DFT results

1. α-cristobalite SiO2 (101) with a trimethylsiloxy grafting density of 2.4 nm⁻² and a surface OH density of 2.4 nm⁻², C atom (in a molecule with no bond to the surface; bonded to 3 H and N; one of 6 alike) of intact adsorbed SiH(NMe2)3, 0.61 nm⁻² coverage: PBEsol ΔSCF on r²SCAN+rVV10 geometries (remark: not checked against measurements; one of several forms of this termination) EB(C 1s) − EB(C 1s, C bonded to 3 H and N in gas-phase SiH(NMe2)3) -0.87 eV